DFT (r2SCAN) gives the H_i–V_Zr pair in zircon-type ZrSiO4 (minimum-energy configuration at every charge state) (remark: not checked against measurements) a trace of the relaxation volume tensor for q = -3, E_F at the VBM of 8.8 Å^3, a relaxation volume ΔV_rel of the -3 charge state, Fermi energy at the conduction band edge of -4.4 Å^3, a dE_f/dε_∥ ((001) biaxial strain, tension positive, charge state -3, E_F = E_VBM) of -72 meV/%, a strain sensitivity of the defect formation energy under [100] uniaxial tensile stress, signed minimum over orientations (q = -3, Fermi level at VBM) of -41 meV/% and a max. dE_f/dε over orientations (uniaxial stress ∥ [100], tensile ε > 0, q = -3, E_F = E_VBM) of -27 meV/%.
DFT (r2SCAN) gives a Ti_Ni center in AlNi (Pm-3m) (remark: it's magnetic in only some functionals) a ΔV_rel, 216-site supercell of 9.9 Å^3, a distance from the point-defect atom to the closest aluminum atom of 2.60 angstrom, a net atomic charge of the Ti defect atom from Bader analysis of 0.84 e and a local magnetic moment of the Ti defect atom, positive when parallel to the cell's total moment of 0.91 Bohr magnetons.
DD-r²SCAN gives the N_O–C_O pair in ordered Hf0.5Zr0.5O2 (Pc) (ordered phase of the alloy, minimum-energy defect configuration at each q) (remark: not checked against measurements) a trace of the relaxation volume tensor for q = +3, E_F at the VBM of 7.6 Å^3, a relaxation volume ΔV_rel of the +3 charge state, Fermi energy at the conduction band edge of 14.1 Å^3, a dE_f/dε_∥ ((001) biaxial strain, tension positive, charge state +3, E_F = E_VBM) of -83 meV/% and a strain sensitivity of the charged-state formation energy at the VBM, q = +3, uniaxial tensile stress along [100], signed per unit tensile strain of -122 meV/%.
hybrid DFT (HSE06) gives the V_O–Cl_O pair in alpha-Al2O3 (R-3c) (minimum-energy configuration at every charge state) (remark: not checked against measurements) a trace of the relaxation volume tensor for q = +1, E_F at the VBM of 10.3 Å^3, a relaxation volume ΔV_rel of the +1 charge state, Fermi energy at the conduction band edge of 18.5 Å^3, a dE_f/dε_∥ ((001) biaxial strain, tension positive, charge state +1, E_F = E_VBM) of -181 meV/%, a strain sensitivity of the defect formation energy under [100] uniaxial tensile stress, signed minimum over orientations (q = +1, Fermi level at VBM) of -84 meV/% and a max. dE_f/dε over orientations (uniaxial stress ∥ [100], tensile ε > 0, q = +1, E_F = E_VBM) of -30 meV/%.
hybrid DFT (HSE06) gives Ti on Sn's site in rutile SnO2 (P42/mnm) (in its lowest form at each charge) (remark: not checked against measurements) a trace of the relaxation volume tensor for q = +1, E_F at the VBM of -3.5 Å^3 and a relaxation volume ΔV_rel of the +1 charge state, Fermi energy at the conduction band edge of 5.3 Å^3.
hybrid DFT (HSE06) predicts that the V_O–V_O pair in monoclinic HfO2 (minimum-energy configuration at every charge state) (remark: not checked against measurements) has a trace of the relaxation volume tensor for q = -1, E_F at the VBM of -2.2 Å^3 and a relaxation volume ΔV_rel of the -1 charge state, Fermi energy at the conduction band edge of -2.2 Å^3.
DFT (r2SCAN) predicts that the H_i–N_O pair in β-Ga2O3 (C2/m) (minimum-energy configuration at every charge state) (remark: not checked against measurements) has a relaxation volume ΔV_rel of the 0 charge state of 3.1 Å^3, a slope of the defect formation energy versus biaxial strain in the (001) plane (tensile positive) for charge state 0 of -31 meV/% and a formation energy change per unit tensile strain under [100] uniaxial stress, defect charge 0 of 5 meV/%.
DFT (r2SCAN) predicts that the V_N–Ga_Al pair in wurtzite AlN (P63mc) (minimum-energy configuration at every charge state) (remark: not checked against measurements) has a trace of the relaxation volume tensor for q = +1, E_F at the VBM of 0.9 Å^3, a relaxation volume ΔV_rel of the +1 charge state, Fermi energy at the conduction band edge of 7.6 Å^3, a dE_f/dε_∥ ((001) biaxial strain, tension positive, charge state +1, E_F = E_VBM) of 98 meV/%, a strain sensitivity of the defect formation energy under [100] uniaxial tensile stress, signed minimum over orientations (q = +1, Fermi level at VBM) of 22 meV/% and a max. dE_f/dε over orientations (uniaxial stress ∥ [100], tensile ε > 0, q = +1, E_F = E_VBM) of 41 meV/%.